With DFT (PBE), we obtain for HfZrNbN3 (P3m1) (+1.5% biaxial strain in the (0001) plane, other dimensions held) a density of states N(E) averaged over approximately EF ± 0.2 eV of 0.374 states/eV per atom and a mean in-plane stress (negative in compression) of 8.527 GPa. Calculations on Pd2NiPtGe4 (Pm) with optB88-vdW yield a density of states N(E) averaged over approximately EF ± 0.2 eV of 0.343 states/eV per atom. Calculations on Zn3SiSe (P3m1) with r2SCAN meta-GGA yield a density of states N(E) averaged over approximately EF ± 0.2 eV of 0.160 states/eV per atom. With DFT-LDA, we obtain for RuNbO4 (Cmmm) (+3.6% uniaxial strain along [100], other dimensions held) a density of states N(E) averaged over approximately EF ± 0.2 eV of 0.819 states/eV per atom, an elastic strain energy of 20.02 meV per atom and a σ (uniaxial, tension positive) of 15.91 GPa. Calculations on AlRuO3 (Pm-3m) with revPBE (remark: not the ground state; doubtful) yield a density of states N(E) averaged over approximately EF ± 0.2 eV of 0.385 states/eV per atom and a largest local spin magnetic moment μ_spin of 3.433 μ_B. With DFT-LDA, we obtain for antiperovskite Cu3PdN a density of states N(E) averaged over approximately EF ± 0.2 eV of 0.091 states/eV per atom. Calculations on PtSnWSe6 (P3m1) with DFT-LDA yield a density of states N(E) averaged over approximately EF ± 0.2 eV of 0.195 states/eV per atom. Calculations on TaVCN (Pmm2) with rVV10 yield a density of states N(E) averaged over approximately EF ± 0.2 eV of 0.675 states/eV per atom, an electron spin polarization in an energy window around EF of -4.13 % and a largest local spin magnetic moment μ_spin of 0.069 μ_B. With DFT (PBEsol), we obtain for TiPdGe (P-62m) (-1% biaxial strain in the (0001) plane) a density of states N(E) averaged over approximately EF ± 0.2 eV of 0.521 states/eV per atom, an elastic strain energy of 1.999 meV per atom and a mean in-plane stress (negative in compression) of -1.982 GPa. Calculations on a sheet of VSSe (+1% biaxial strain in its plane) with rSCAN yield a density of states N(E) averaged over approximately EF ± 0.2 eV of 0.349 states/eV per atom, an electron spin polarization in an energy window around EF of 64.75 % and a largest local spin magnetic moment μ_spin of 1.153 μ_B. With DFT (PBEsol), we obtain for a sheet of SrZrTe6 a density of states N(E) averaged over approximately EF ± 0.2 eV of 0.385 states/eV per atom. Calculations on CuInO2 (R3m) (on the lattice of CuGaO2) with DFT (PBE) yield a density of states N(E) averaged over approximately EF ± 0.2 eV of 0.388 states/eV per atom and an average band velocity magnitude at EF of 1.983 10⁵ m/s. With DFT (PBE), we obtain for Ag5CuSn2 (Pm) (-1.2% uniaxial strain along [001]) a density of states N(E) averaged over approximately EF ± 0.2 eV of 0.280 states/eV per atom, an elastic strain energy of 0.605 meV per atom and a σ (uniaxial, tension positive) of -0.887 GPa. With LDA (VWN), we obtain for Ta3MoVC5 (R3m) (+0.5% biaxial strain in the (11-20) plane) a density of states N(E) averaged over approximately EF ± 0.2 eV of 0.454 states/eV per atom. Calculations on NbTi3Si4 (Pmmm) (-1.2% biaxial strain in the (001) plane) with DFT (PBE) yield a density of states N(E) averaged over approximately EF ± 0.2 eV of 0.541 states/eV per atom. With PBE+rVV10L, we obtain for SbGa2AlN4 (P-42m) a density of states N(E) averaged over approximately EF ± 0.2 eV of 0.248 states/eV per atom. With PW91, we obtain for Mo2Rh3 (P-3m1) a density of states N(E) averaged over approximately EF ± 0.2 eV of 1.349 states/eV per atom. Calculations on WTa3N4 (P-3m1) (on the lattice of WMo3N4) with DFT-LDA yield a density of states N(E) averaged over approximately EF ± 0.2 eV of 0.222 states/eV per atom. Calculations on HfTaAlC (P-3m1) with r2SCAN meta-GGA yield a density of states N(E) averaged over approximately EF ± 0.2 eV of 0.300 states/eV per atom. With r2SCAN meta-GGA, we obtain for Pt2GeSi (P21) a density of states N(E) averaged over approximately EF ± 0.2 eV of 0.274 states/eV per atom. Calculations on WPtS2Se2 (P-3m1) with revPBE (remark: doubtful) yield a density of states N(E) averaged over approximately EF ± 0.2 eV of 0.196 states/eV per atom. With optB88-vdW, we obtain for TaSn2S3Se3 (P3m1) a density of states N(E) averaged over approximately EF ± 0.2 eV of 0.289 states/eV per atom. With r2SCAN meta-GGA, we obtain for In2PBi (R3m) a density of states N(E) averaged over approximately EF ± 0.2 eV of 0.114 states/eV per atom. Calculations on Mg4VN4 (P-43m) (-1.2% biaxial strain in the (001) plane) with DFT (PBE) yield a density of states N(E) averaged over approximately EF ± 0.2 eV of 0.316 states/eV per atom, an electron spin polarization in an energy window around EF of 99.84 % and a largest local spin magnetic moment μ_spin of 0.803 μ_B. With DFT (PBE), we obtain for RuFeSi2 (P4/mmm) (at 6 GPa) a density of states N(E) averaged over approximately EF ± 0.2 eV of 0.270 states/eV per atom and an average band velocity magnitude at EF of 3.068 10⁵ m/s. With DFT (PBE), we obtain for LaNdH6 (R-3m) (remark: doubtful) a density of states N(E) averaged over approximately EF ± 0.2 eV of 0.176 states/eV per atom and an electron spin polarization in an energy window around EF of 85.84 %. Calculations on PbGe7 (P3m1) (-2% uniaxial strain along [0001]) with AM05+SOC yield a density of states N(E) averaged over approximately EF ± 0.2 eV of 0.127 states/eV per atom. With SCAN, we obtain for HfCrCN (R3m) (on the lattice of HfWCN) a density of states N(E) averaged over approximately EF ± 0.2 eV of 0.179 states/eV per atom, an average band velocity magnitude at EF of 4.126 10⁵ m/s, an electron spin polarization in an energy window around EF of 46.12 % and a largest local spin magnetic moment μ_spin of 2.806 μ_B. With optB86b-vdW, we obtain for Ti3Hf2C2N3 (I4/mmm) (+0.8% biaxial strain in the (001) plane) a density of states N(E) averaged over approximately EF ± 0.2 eV of 0.366 states/eV per atom, an elastic strain energy of 2.300 meV per atom and a mean in-plane stress (negative in compression) of 4.633 GPa. Calculations on TiIrO3 (R3) with LAK yield a density of states N(E) averaged over approximately EF ± 0.2 eV of 0.695 states/eV per atom and a largest local spin magnetic moment μ_spin of 0.542 μ_B. Calculations on TaGeSi (Cm) (on the lattice of WGeSi) with DFT (PBE) yield a density of states N(E) averaged over approximately EF ± 0.2 eV of 0.253 states/eV per atom. Calculations on WMo2Al (Ama2) with DFT-LDA yield a density of states N(E) averaged over approximately EF ± 0.2 eV of 0.443 states/eV per atom.